compound, space group, theory, elastic shear modulus [GPa], Young's modulus E [GPa]
hexagonal FeGa2Al6, "P-62m, no. 189", r2SCAN, 48, 123
rhombohedral CdZnTeSe, "R3m, no. 160", r²SCAN+rVV10, 19, 51
rhombohedral FeCo3Ge, "R3m, no. 160", r2SCAN, 91, 235
monoclinic FeNiSb4, "P2/m, no. 10", r2SCAN, 46, 117
fluorite-type radium fluoride, -, r2SCAN, 22, 59
Cs2SiI6, Fm-3m, r²SCAN+rVV10, 8, 20
tetragonal Rb2NiO2, "I4/mmm, no. 139", r²SCAN+U, 13, 34
tetragonal magnesium thioaluminate, "I-4, no. 82", r²SCAN+rVV10, 24, 62